Calculated properties

| Compound | Space group | Case | Theory | Remark | E<sub>f</sub> [eV atom⁻¹] |
|---|---|---|---|---|---|
| As<sub>2</sub>CuMnY | I-4m2 | - | RPA@PBEsol | not the ground state; doubtful: it includes the strain energy of another functional's geometry | -0.6 |
| Cs3Au2I | P4/mmm | - | DFT-r2SCAN | - | -0.9 |
| HfO<sub>8</sub>TaTi<sub>2</sub> | C2/m | - | DFT-PBEsol | - | -3.2 |
| VTaMoIr | F-43m | - | DFT-HSE06 | - | -0.4 |
| MgMnSe<sub>2</sub> | P-4m2 | - | PET-OMat-S (machine-learned potential) | - | -0.8 |
| O1-nickel dioxide | - | initial structure: C2/m | RPA@r2SCAN | - | -0.7 |
| FeCdSi5 | Ama2 | - | DFT-r2SCAN | - | 0.3 |
| IrSr<sub>2</sub>Zn | P2<sub>1</sub>/m | - | DFT-PBEsol | - | -0.2 |
| Hf<sub>3</sub>N<sub>6</sub>Ta<sub>2</sub>W | P3m1 | - | DFT-HSE06 | doubtful: it includes the strain energy of another functional's geometry | -1.3 |
| C<sub>3</sub>Ge<sub>2</sub>S<sub>3</sub>SiZn<sub>3</sub> | P31m | P31m site ordering, fraction of unlike pairs = 33% | PET-OMat-S (machine-learned potential) | - | 0.0 |
| Ag4SiCSe6 | Pm | - | OFR2 | doubtful: it includes the strain energy of another functional's geometry | 0.1 |
| ScBi2O4Cl | P4/mmm | - | DFT-HSE06 | - | -2.0 |
| Na3SeO4F | I4/mcm | - | LAK | doubtful: it includes the strain energy of another functional's geometry | -1.8 |
| Cu3TeO3F3 | R3 | - | PBEsol+D3(BJ) | doubtful: it includes the strain energy of another functional's geometry | -1.0 |
| AuCd<sub>4</sub> | I4/m | - | SevenNet-l3i5 (machine-learned potential) | - | -0.1 |
| CoGeNi<sub>3</sub>Si | P3m1 | - | MACE-MPA-0 (machine-learned potential) | - | -0.3 |
| Cd<sub>5</sub>HgS<sub>3</sub>Te<sub>3</sub> | Cm | - | LAK | doubtful: it includes the strain energy of another functional's geometry | -0.6 |
| PtRh<sub>2</sub>Zr<sub>3</sub> | P4/mmm | - | MS-PBEl | - | -0.9 |
| Cu<sub>3</sub>FeTi<sub>4</sub> | P4/mmm | - | DFT-PBEsol | - | -0.1 |
| BaSrCa2Sb2O | I4mm | - | DFT-HSE06 | - | -1.8 |
| MnSnNi6 | P4/mmm | - | MACE-MPA-0 (machine-learned potential) | - | -0.1 |
| cubic Laves phase Ir<sub>2</sub>U | - | - | DFT-PBEsol | - | -0.5 |
| InGaCl6 | C2 | - | DFT-r2SCAN | doubtful: it includes the strain energy of another functional's geometry | -1.3 |
| CoRh<sub>5</sub> | Cmmm | - | SevenNet-0 (machine-learned potential) | - | 0.0 |
| La<sub>3</sub>Mg<sub>4</sub>Sr | I4<sub>1</sub>/amd | - | DFT-PBEsol | - | -0.1 |
| WMoIrCu | Pmm2 | - | DFT-r2SCAN | - | 0.0 |
| Fe<sub>5</sub>SiSn<sub>2</sub> | Cmmm | - | DFT-HSE06 | not the ground state; doubtful: it includes the strain energy of another functional's geometry | 0.5 |
| Al<sub>2</sub>BaO<sub>6</sub>Ti | R32 | - | SCAN | doubtful: it includes the strain energy of another functional's geometry | -3.0 |
| MnN<sub>2</sub>Se<sub>2</sub> | P-3m1 | - | rMS-RPBEl | doubtful: it includes the strain energy of another functional's geometry | -0.2 |
| Ta4N5 | I4/m | - | SOGGA | doubtful: it includes the strain energy of another functional's geometry | -1.3 |
| Nb2Co3Si | P63/mmc | - | SCAN | doubtful: it includes the strain energy of another functional's geometry | -0.4 |
| Ag<sub>8</sub>Ge | I4/mmm | - | PET-MAD-S 1.6 (machine-learned potential) | - | 0.1 |